Calculated properties

When a Zn atom (bonded to 4 O; 3.94 Å from the defect) at an O vacancy (charge 0; the missing O was bonded to 2 In, 1 Ga and 1 Zn; nearest metals In at 2.1 Å, Zn at 2.2 Å, In at 2.3 Å, Ga at 2.4 Å and Zn at 3.3 Å) in glassy InGaZnO4 is calculated with LAK on r2SCAN geometries (remark: such values missed their lab check; a learned potential made the glass), the quadrupole coupling C_Q of ⁶⁷Zn is 31.9 MHz.